Computed values

Task: estimate the r²SCAN result for Zr₈C₃N₃S₂ (space group P3̄m1).
Answer: energy width ΔE of the hyperbolic window 0.00 eV and ⟨ε2^inter⟩ (800–2500 nm) 41